{"compound": "tetragonal BaSn2Ge2", "space_group": "I4/mmm, no. 139", "system": "Cs on the Ba site, 1 out of 5", "method": "optB88-vdW", "remark": "doubtful: it includes the strain energy of another functional's geometry", "substitutional energy [eV]": 0.9}
{"compound": "trigonal Mg2ScPd2", "space_group": "P-3m1, no. 164", "system": "Cu on the Mg site, 1 out of 12", "method": "LDA", "remark": "doubtful: it includes the strain energy of another functional's geometry", "substitutional energy [eV]": 1.0}